Compound & Space group & Method & E$_f$ [eV/atom] \\
\hline
Al3Te2Se2 & C2/m & PBEsol & -0.5 \\
tetragonal TiMo$_5$Al$_2$ & P$\bar{4}$m2 & r²SCAN & -0.3 \\